| Formula | Symmetry | Theory | Mean atomic volume [Å³ per atom] |
|---|---|---|---|
| NbFe₂ intermetallic | Fd3̄m | DFT-r2SCAN | 13.7 |
| LuPt2Te6 | P-3m1 | DFT-r2SCAN | 27.8 |
| DyPdGa | Pnma | DFT-r2SCAN | 19.4 |
| LaY | R-3m | DFT-PBEsol | 32.3 |